Simulation summary

1. B3P2N [Cmcm]: rVV10 (remark: doubtful: the cell and its end members may not have kept one structure) energy relative to the composition-weighted average of BN and BP in their P63/mmc forms 139.9 meV atom⁻¹